r²SCAN run on low-density non-crystalline InGaZnO4 (mass density 5.24 g/cm³), O atom (neighbours Zn at 1.92 Å (which has 3 O), In at 2.14 Å (5 O), Zn at 2.25 Å (4 O), In at 2.37 Å (3 O); 2.11 Å from the defect) at an O vacancy holding one H (charge -1; as H on metal; the missing O was bonded to 1 In, 1 Ga and 1 Zn; nearest metals Zn at 1.6 Å, Ga at 2.1 Å, In at 2.7 Å, In at 3.6 Å and In at 3.7 Å) (remark: not checked against measurements; a learned potential made the glass; metals trap two of the electrons, and in HSE06 such forms are almost never as stable as charge +1; includes a lasting rearrangement of the glass; without the cell's charged background, about 0.2 eV higher per unit of positive charge; with the core hole its sign may differ) finished: initial-state O 1s core-level binding energy shift relative to the O average in the defect-free film = 0.40 eV, O 1s binding energy shift without final-state effects, relative to the same atom in the absence of the defect = 0.68 eV